Calculated properties

| crystal | symmetry | method | V/N [Å³/atom] |
|---|---|---|---|
| Al2 Mo2 Nb1 V3 | C2 | PET-OMAD-S (machine-learned potential) | 14 |